OH/H co-terminated Si(100)-(2×1), one of each per dimer, OH aligned on one side of the row, one impact of a neutral 25 eV Ar atom, incidence along the normal, b = 0.97 Å to H at height 2.0 Å above the top and b = 0.73 Å to O at height 1.5 Å above the top, aimed 0.1 Å from the highest Si atom, slab at 0 K | r²SCAN molecular dynamics (remark: the total energy wasn't well conserved; one trajectory, not a mean) | maximum E_recoil over all Si atoms of the slab 4.13 eV | maximum E_recoil over all O atoms of the slab 11.64 eV | maximum E_recoil over all H atoms of the slab 1.37 eV
rearranged form of amorphous Si3N4 with F and NH, one impact of a neutral 5 eV O atom, incident along the normal, aimed at a point 0.1 Å from the highest Si atom, on a line that passes 0.69 Å from F 0.6 Å above the top and 0.10 Å from Si 0.8 Å below the top, slab at 0 K | r²SCAN molecular dynamics (remark: the total energy wasn't well conserved; one trajectory, not a mean; a learned potential made the glass) | maximum E_recoil over all Si atoms of the slab 1.06 eV | maximum E_recoil over all N atoms of the slab 1.75 eV | maximum E_recoil over all F atoms of the slab 1.51 eV | maximum E_recoil over all H atoms of the slab 0.11 eV
amorphous SiO₂ with 4.1 nm⁻² Si-CH₃, one impact of a neutral 25 eV H atom, incidence along the normal, b = 1.28 Å to H at height 1.7 Å above the top and b = 1.40 Å to C at height 0.8 Å above the top, aimed 0.1 Å from the highest Si atom, slab at 0 K | r²SCAN molecular dynamics (remark: the pseudopotentials make the closest collision's repulsion too low; one trajectory, not a mean; a learned potential made the glass) | maximum E_recoil over all Si atoms of the slab 2.59 eV | maximum E_recoil over all C atoms of the slab 0.34 eV | maximum E_recoil over all H atoms of the slab 0.09 eV